Computed values

Sn3C2 [Imm2, No. 44] by r2SCAN+rVV10 => electronic DOS in a window of about ±0.2 eV centered on the Fermi energy 0.399 states/eV per atom
MoSSe, two-dimensional crystal by SevenNet-0 (machine-learned potential) => lowest ω_opt(Γ) (< 0 if imaginary) 149.1 cm-1
TaW6 [Fmmm, No. 69], (010) plane strained biaxially by +1% by DFT-PBE => maximum first-shell bond length around tantalum 2.848 Å, strain component in the direction normal to (010) -0.873 %
GeSc4Te7 [P-3m1] by optB88-vdW => heat of formation -1.08 eV atom⁻¹
TiHfS3Se [P3m1, No. 156] by PBE+D3(BJ) => cell volume per atom 20.9 Å³ per atom
m-hafnium oxide, (010) plane strained biaxially by -4.5% by WC => directional harmonic mean hole mass ⟨1/m_h*⟩⁻¹ 1.013 m₀
LiNbO3-type ZnGeO3 [R3c], -1% biaxial strain in the (0001) plane by DFT-PBEsol => cell volume per atom 9.5 Å³ per atom
gold dioxide [Cmcm, No. 63], (001) plane strained biaxially by -1.5% by DFT (LDA) (remark: doubtful: it relaxed to a cell whose proportions differ from the given one's by over 8%) => elastic strain energy 4.961 meV atom⁻¹, mean in-plane stress (negative in compression) -4.667 GPa